Simulation summary

formula; symmetry; system; theory; remark; result
Al2 Rh1 Ru1; P4/mmm; +2% uniaxial strain along [110], other dimensions held; PW91; -; "density of states within about 0.2 eV of the Fermi level 0.452 states/eV per atom; mean Fermi velocity 4.980 10⁵ m/s"
Cd1 Pd1 Si1; Fmmm; at 4.5 GPa; r2SCAN; -; density of states within about 0.2 eV of the Fermi level 0.293 states/eV per atom
Cu1 Ir1 Ti2; P4/mmm; -; WC; -; "density of states within about 0.2 eV of the Fermi level 0.911 states/eV per atom; mean Fermi velocity 2.108 10⁵ m/s"
ordered Zr₀.₅Ti₀.₅Si; Pmn2₁; -1% biaxial strain in the (010) plane; r2SCAN; -; density of states within about 0.2 eV of the Fermi level 0.280 states/eV per atom
Ba1 O6 Ru2 Sr1; Imm2; +3% uniaxial strain along [010], other dimensions held; AM05; -; "density of states within about 0.2 eV of the Fermi level 0.742 states/eV per atom; spin polarisation near the Fermi level -1.66 %; largest spin moment on one atom 0.808 μB"
rhombohedral bismuth; R-3m; +1.5% shear strain between [0001] and [11-20]; WC; doubtful: the average over energy may be far from the value at the Fermi level itself, and can even change the other way; density of states within about 0.2 eV of the Fermi level 0.083 states/eV per atom
PtGa4; Ccce; -; PBEsol; -; density of states within about 0.2 eV of the Fermi level 0.342 states/eV per atom
Al2 Li3; R-3m; +3.6% biaxial strain in the (11-20) plane; PBEsol; -; density of states within about 0.2 eV of the Fermi level 0.200 states/eV per atom
Al2 Pt1 Ta1; Pmc2₁; -; PBEsol; -; density of states within about 0.2 eV of the Fermi level 0.501 states/eV per atom
Ir2 Mn5 Mo1; Amm2; -0.8% biaxial strain in the (010) plane; PBEsol; -; "density of states within about 0.2 eV of the Fermi level 1.115 states/eV per atom; energy relative to the unstrained cell 3.053 meV/atom; mean in-plane stress, positive in tension -4.892 GPa"
S2 Se2 Ta1 W1; P3m1; +1.5% biaxial strain in the (0001) plane; rVV10; doubtful: the average over energy may be far from the value at the Fermi level itself, and can even change the other way; density of states within about 0.2 eV of the Fermi level 0.475 states/eV per atom
Co1 Rh1; Pm-3m; -; LDA; not the ground state; "density of states within about 0.2 eV of the Fermi level 2.137 states/eV per atom; mean Fermi velocity 2.626 10⁵ m/s; spin polarisation near the Fermi level -26.70 %; largest spin moment on one atom 1.547 μB; energy relative to the Cmmm structure -48.96 meV/atom"